DFT results

SevenNet-0 (machine-learned potential) predicts that CuAgInGaO4 in P3m1, no. 156 (remark: without LO-TO splitting) has a highest zone-center phonon of 698 cm⁻¹. MACE-MPA-0 (machine-learned potential) gives V2TaNbO8 in C2/m (+3% uniaxial strain along [100]) an energy relative to the unstrained cell of 3.793 meV/atom and a uniaxial stress, positive in tension of 3.580 GPa. DFT (PBE) predicts that GeSi2O6 in C222 (-1% biaxial strain in the (001) plane) has a calculated band gap of 4.48 eV. SCAN gives CdCuO2 in R3m (+0.5% uniaxial strain along [0001]) a density of states within about 0.2 eV of the Fermi level of 0.551 states/eV per atom, a mean Fermi velocity of 1.779 10⁵ m/s, a spin polarisation near the Fermi level of -92.95 % and a largest spin moment on one atom of 0.626 μB. DFT (PBE) predicts that MoCr2Si6 in C222, no. 21 has a formation energy of -0.37 eV per atom. DFT (PBE) gives Ta2NbSi6 in C222, no. 21 a density of states within about 0.2 eV of the Fermi level of 0.370 states/eV per atom. DFT (PBE) predicts that LaYTa2O8 in C2, no. 5 (remark: without LO-TO splitting) has a highest zone-center phonon of 785 cm⁻¹. DFT (PBE) gives polar orthorhombic HfO2 in Pca21, no. 29 ((001) biaxial strain, ε = +2%) a lattice constant a of 5.373 Å, a lattice constant b of 5.149 Å, a lattice constant c of 5.030 Å, a density of 10.05 g/cm³, a mean distance to the nearest neighbour of 2.075 Å and a shortest distance from Hf to its first shell of neighbours of 2.054 Å. In experiments on unstrained HfO2 (tetragonal, P42/nmc), the density is 10 g/cm³ (high-temperature form). DFT (PBE) gives TaCu in P-6m2, no. 187 a volume of 15.7 Å³ per atom. SevenNet-0 (machine-learned potential) gives NaCuSn in P63/mmc, no. 194 (remark: doubtful: it relaxed to a cell whose proportions differ from the given one's by over 8%) an elastic constant C44 of 15.37 GPa, a Poisson's ratio (Hill average) of 0.365, a longitudinal speed of sound in a polycrystal of 3.840 km/s, a transverse speed of sound in a polycrystal of 1.773 km/s and an elastic Debye temperature of 220.0 K. DFT (LDA) predicts that Mo2SSeTe2 in P3m1, no. 156 ((0001) biaxial strain, ε = +1%) has a volume of 21.0 Å³ per atom. DFT (PBE) predicts that fcc Pd has a bulk modulus of 169 GPa. In the lab, it shows a bulk modulus of 180.8 GPa (fcc).